Calculations on Zr$_5$Te$_4$ [No. 87] (+1.6% (001) biaxial strain, out-of-plane dimension fixed) with PBEsol yield a density of electronic states g(E) within roughly 0.2 eV on either side of the Fermi level of 0.631 states/eV per atom, a strain energy of 6.485 meV/atom and an average in-plane stress (σ$_{xx}$ + σ$_{yy}$)/2 (tensile > 0) of 2.533 GPa. Calculations on RuSe$_4$ [No. 12] (under biaxial strain of +1.5% in the (001) plane) with rev-vdW-DF2 yield a density of electronic states g(E) within roughly 0.2 eV on either side of the Fermi level of 0.303 states/eV per atom, a strain energy of 4.179 meV/atom and an average in-plane stress (σ$_{xx}$ + σ$_{yy}$)/2 (tensile > 0) of 2.100 GPa. With LAK, we obtain for hcp Ru [P63/mmc] (-1.5% uniaxial strain along [11-20]) a density of electronic states g(E) within roughly 0.2 eV on either side of the Fermi level of 0.826 states/eV per atom, an avg. Fermi velocity v$_F$ of 6.435 10⁵ m/s, a strain energy of 4.757 meV/atom and a uniaxial stress (tension positive) of -7.437 GPa. Calculations on Mn$_3$CrMo$_4$ [No. 123] (+3% (001) biaxial strain, out-of-plane dimension fixed) with r2SCAN (remark: doubtful) yield a density of electronic states g(E) within roughly 0.2 eV on either side of the Fermi level of 0.915 states/eV per atom, a spin polarization P close to the Fermi level of 37.17 %, a largest single-site spin moment (m$_{max}$) of 3.078 Bohr magnetons, a strain energy of 26.80 meV/atom and an average in-plane stress (σ$_{xx}$ + σ$_{yy}$)/2 (tensile > 0) of 9.621 GPa. With HSE06, we obtain for GaNi$_5$P [No. 123] (under biaxial strain of +1% in the (100) plane) a density of electronic states g(E) within roughly 0.2 eV on either side of the Fermi level of 0.099 states/eV per atom, a strain energy of 2.051 meV/atom and an average in-plane stress (σ$_{xx}$ + σ$_{yy}$)/2 (tensile > 0) of 2.869 GPa. Calculations on Ru$_5$Mo [No. 65] with vdW-DF-cx yield a density of electronic states g(E) within roughly 0.2 eV on either side of the Fermi level of 1.113 states/eV per atom. With HSE06, we obtain for Ga$_2$Pt$_4$TaSc [No. 187] (pressure: 3 GPa) a density of electronic states g(E) within roughly 0.2 eV on either side of the Fermi level of 0.342 states/eV per atom. With r2SCAN, we obtain for Pd$_2$Pt$_3$Rh [No. 123] a density of electronic states g(E) within roughly 0.2 eV on either side of the Fermi level of 1.803 states/eV per atom. Calculations on Fe4PtPd [F-43m] (spins up-up-down-down) with WC yield a density of electronic states g(E) within roughly 0.2 eV on either side of the Fermi level of 1.108 states/eV per atom, a largest single-site spin moment (m$_{max}$) of 2.132 Bohr magnetons and an energy relative to the FM-initialized state of 194.5 meV per Fe atom. With PBEsol+SOC, we obtain for LuNiSi [I41md] a density of electronic states g(E) within roughly 0.2 eV on either side of the Fermi level of 0.651 states/eV per atom. Calculations on CsCl-type InRh (under biaxial strain of +1% in the (110) plane) with HSE06 yield a density of electronic states g(E) within roughly 0.2 eV on either side of the Fermi level of 0.326 states/eV per atom and an avg. Fermi velocity v$_F$ of 7.286 10⁵ m/s. Calculations on Al$_3$CoSc$_3$Ge$_2$ [No. 189] with HSE06 yield a density of electronic states g(E) within roughly 0.2 eV on either side of the Fermi level of 0.222 states/eV per atom. Calculations on sodium hexafluoroiridate(IV) [No. 162] (pressure: 5 GPa) with LDA (remark: doubtful: it relaxed to a cell whose proportions differ from the given one's by over 8%) yield a density of electronic states g(E) within roughly 0.2 eV on either side of the Fermi level of 0.816 states/eV per atom, a spin polarization P close to the Fermi level of -86.09 % and a largest single-site spin moment (m$_{max}$) of 0.578 Bohr magnetons. With v2-sregTM, we obtain for Ir$_2$Co$_3$Si$_5$ [No. 12] a density of electronic states g(E) within roughly 0.2 eV on either side of the Fermi level of 0.480 states/eV per atom. Calculations on vanadium digermanide [No. 180] with optB86b-vdW (remark: doubtful: the average over energy may be far from the value at the Fermi level itself, and can even change the other way) yield a density of electronic states g(E) within roughly 0.2 eV on either side of the Fermi level of 0.627 states/eV per atom. Calculations on Al$_3$Ir$_3$NbTa$_2$ [No. 38] with LDA yield a density of electronic states g(E) within roughly 0.2 eV on either side of the Fermi level of 0.421 states/eV per atom. With SCAN, we obtain for Ti$_4$MoN$_5$ [No. 139] a density of electronic states g(E) within roughly 0.2 eV on either side of the Fermi level of 0.423 states/eV per atom. Calculations on copper(I) telluride [No. 63] (under biaxial strain of -1% in the (010) plane) with rVV10 yield a density of electronic states g(E) within roughly 0.2 eV on either side of the Fermi level of 0.470 states/eV per atom, a strain energy of 0.343 meV/atom and an average in-plane stress (σ$_{xx}$ + σ$_{yy}$)/2 (tensile > 0) of -0.237 GPa. Calculations on Ag$_2$Mn [No. 12] (under biaxial strain of +1.5% in the (010) plane) with BLYP yield a density of electronic states g(E) within roughly 0.2 eV on either side of the Fermi level of 0.625 states/eV per atom and a largest single-site spin moment (m$_{max}$) of 3.877 Bohr magnetons. With HSE06, we obtain for GaCoSc$_2$Ge [No. 12] a density of electronic states g(E) within roughly 0.2 eV on either side of the Fermi level of 0.393 states/eV per atom. Calculations on NiAgCu5 [R3m] (+2% biaxial strain in the (0001) plane) with PBEsol yield a density of electronic states g(E) within roughly 0.2 eV on either side of the Fermi level of 0.451 states/eV per atom, a strain energy of 8.500 meV/atom and an average in-plane stress (σ$_{xx}$ + σ$_{yy}$)/2 (tensile > 0) of 5.333 GPa. Calculations on BiYLa$_2$Te$_2$ [No. 44] (-2.4% uniaxial deformation along [001]) with PBEsol yield a density of electronic states g(E) within roughly 0.2 eV on either side of the Fermi level of 0.550 states/eV per atom, a strain energy of 2.921 meV/atom and a uniaxial stress (tension positive) of -1.177 GPa. With r2SCAN, we obtain for Ni2CuIn5 [Imm2] (at 16 GPa) a density of electronic states g(E) within roughly 0.2 eV on either side of the Fermi level of 0.328 states/eV per atom. With r2SCAN, we obtain for Ni$_2$RhIr$_7$ [No. 156] (ε = +3% along [0001], all other strain components zero) (remark: doubtful: the average over energy may be far from the value at the Fermi level itself, and can even change the other way) a density of electronic states g(E) within roughly 0.2 eV on either side of the Fermi level of 1.445 states/eV per atom.